At the PBE level, MgZn2O3 in Cmc2_1 (Cmc21 order with 44% unlike pairs) shows an energy relative to the Cmc21 order with 33% unlike pairs of -1.437 meV/atom.